Computed values

| Compound | Space group | Case | Method | Remark | Result |
|---|---|---|---|---|---|
| the gas-phase reaction ZnMe(hmds) → ZnMe + hmds | - | hmds: bis(trimethylsilyl)amido | a collision-limit estimate on CCSD(T)//PBE0-D3(BJ) | not checked against measurements | log10 of an upper bound on the high-pressure rate constant in s⁻¹ (200 °C) -27.2; log10 of an upper bound on the high-pressure rate constant in s⁻¹ (300 °C) -19.1; log10 of an upper bound on the high-pressure rate constant in s⁻¹ (400 °C) -13.4 |
| TiO₂ in the anatase structure with Ti-site substitution of 1 Hf per 8 f.u. | - | (101) film at -2% biaxial strain, space group Cm, the ideal anatase cell's axes | PBEsol on r2SCAN+rVV10 geometries | not checked against measurements | mean Born effective charge of O along a -3.06 e; mean Born effective charge of O along b -3.28 e; mean Born effective charge of O along c -2.75 e |
| gaseous PFCl | - | name: chlorofluorophosphorus | CCSD(T)//ωB97X-D3(BJ) | not checked against measurements | vertical ionization energy 8.89 eV; adiabatic ionization energy 8.68 eV; vertical electron affinity 0.96 eV; adiabatic electron affinity 1.22 eV; anion vertical detachment energy 1.44 eV |
| CH₃NH₂ on Hf/N-terminated HfN(100) | - | - | RPBE//rev-vdW-DF2 | the same calculation in rev-vdW-DF2 missed its lab check on binding energies; the program warned about an electronic state | harmonic free energy of adsorption at 10 Pa (200 °C) 0.68 eV; harmonic free energy of adsorption at 10 Pa (300 °C) 0.92 eV; harmonic free energy of adsorption at 10 Pa (400 °C) 1.15 eV |
| In-Ga-Zn oxide (amorphous, 2:1:3 metal atomic ratio) | - | Zn atom (bonded to 4 O; 3.48 Å from the defect) (the lower in shift of 2 such) at an O vacancy (charge 0; the missing O was bonded to 2 In and 1 Zn; nearest metals Zn at 1.7 Å, In at 1.9 Å, In at 2.1 Å, In at 3.3 Å and Zn at 3.5 Å) | DFT (r2SCAN) | not checked against measurements; a learned potential made the glass; it may ionize in a larger cell; with the core hole its sign may differ | initial-state Zn 1s binding-energy shift (relative to its element's mean in the defect-free film) 0.18 eV; initial-state Zn 1s binding-energy shift (relative to the same atom without the defect) 0.05 eV |
| In-Ga-Zn oxide (amorphous, 2:1:2 metal atomic ratio) | - | In atom (bonded to 6 O; 3.74 Å from the defect) at an O vacancy (charge +2; the missing O was bonded to 3 In and 1 Zn; nearest metals In at 2.1 Å, Zn at 2.1 Å, In at 2.3 Å, In at 2.7 Å and In at 3.3 Å) | HSE06 on r2SCAN geometries | such values missed their lab check, which had only other elements; a learned potential made the glass | quadrupole coupling C_Q of ¹¹⁵In 190 MHz |
| In-Ga-Zn oxide (amorphous, 5:1:3 metal atomic ratio) | - | O atom (bonded to 3 In and 1 Zn; 3.35 Å from the defect) at interstitial H (charge +1; as a hydroxyl; nearest metals In at 2.6 Å, Zn at 2.6 Å, In at 2.6 Å, In at 2.6 Å and In at 2.7 Å) | HSE06 on r2SCAN geometries | such values missed their lab check; a learned potential made the glass; the sign means little, as η is near 1 | quadrupole coupling C_Q of ¹⁷O 1.46 MHz |
| wurtzite ZnO | P6₃mc, No. 186 | yttrium on the zinc site (Y_Zn), defect charge +1, conc. 1E20 cm-3, w/o free-carrier scattering, directional avg. | r2SCAN + T-matrix and Boltzmann transport | this method missed its lab check on dopants that give free carriers | lattice thermal conductivity at 300 K (with only the defect's mass change) 46.1 W/(m K) |
| an α-In2Se3-type monolayer of In2Se3 at the transition state of uniform reversal with its dipole like the polar form's | - | the polar form is taken with its fourfold metal below and sixfold above, in an applied vertical field D/ε0, positive upward, atoms held fixed | DFT-PBEsol | not checked against measurements | energy relative to its polar form at 2 V/nm 35.64 meV per 5-atom cell |
| nickel (100) surface, bare before adsorption, with 16.7 × 10¹⁴ S atoms/cm² adsorbed | - | reaction S(g) → S(surface), 0.96 nm² surface cell | r2SCAN+rVV10 | this method missed its lab check; a rebuilt layer, which a real surface needn't reach; its electronic state is in doubt | mean reaction energy (from zero up to this coverage) -4.77 eV |
| BN* + * → B* + N* on Al-terminated Al₃Ta(110), with * a surface site | - | - | optB88-vdW//rev-vdW-DF2 | not checked against measurements | reaction energy (each species adsorbed separately) 1.43 eV |
| Cu in place of one Mo atom 4.6 Å below the Mo/Si-terminated tetragonal MoSi2(110) surface | - | - | RPBE on rescaled rev-vdW-DF2 geometries | the same calculation in rev-vdW-DF2 missed its lab check on pure metals | substitution energy (Cu taken from solid Cu, Mo returned to solid Mo) 3.10 eV |